Simulation summary

At the DFT-PBEsol level, In3Al2PAs4 (R3m) shows a lowest optical phonon frequency at Γ (imaginary shown as negative) of 33.70 cm⁻¹.
At the DFT-PBEsol level, Cd5STe4 (R3m) (-1.6% uniaxial strain along [1-100]) shows a volume per atom of 32.0 Å^3/atom.
At the rev-vdW-DF2 level, LaGa2Sb (P4/mmm) shows a formation energy of -0.62 eV atom⁻¹.
According to DFT-HSE06, Rb5AuI4 (I4/mmm) (+1.5% biaxial strain in the (001) plane) has a calculated direct band gap of 3.534 eV.
According to DFT-HSE06, Ta3W2Ru (P4/mmm) has an electronic density of states near the Fermi level (within about 0.2 eV) of 0.355 states/eV per atom.
At the DFT-PBEsol level, Ga2AlN2P (P3m1) (-1% biaxial strain in the (11-20) plane) shows a volume per atom of 13.6 Å^3/atom.
According to PBEsol on HSE06 bands with spin–orbit coupling, BeOsGe (I4mm) has a direction-averaged μe at 300 K of 182.9 cm²/Vs, a μe in the basal plane at 300 K of 143.4 cm²/Vs, an electron mobility parallel to c at 300 K of 261.8 cm²/Vs, a direction-averaged hole drift mobility at 300 K of 506.5 cm²/Vs, a basal-plane μp at 300 K of 405.8 cm²/Vs and a c-axis hole mobility at 300 K of 707.9 cm²/Vs.
According to DFT-HSE06, Sc2SbSe (R-3m) has a calculated band gap of 0.00 eV.
According to DFT-r2SCAN, PbTi2O5 (Pmmn) (on the lattice of CaTi2O5) has a calculated band gap of 2.54 eV.
According to PET-OMAD-S (machine-learned potential), MgZn2SeTe2 (P3m1) (+3.6% uniaxial strain along [0001]) has an energy relative to the unstrained structure of 7.953 meV per atom and a uniaxial stress σ (positive in tension) of 2.584 GPa.
At the DFT-HSE06 level, ZnSnO3 (Amm2) shows a volume per atom of 16.7 Å^3/atom.
At the DFT-HSE06 level, brownmillerite-type Ca2Co2O5 (Ima2) (remark: not the ground state) shows a net magnetization of 0.67 Bohr magnetons per atom.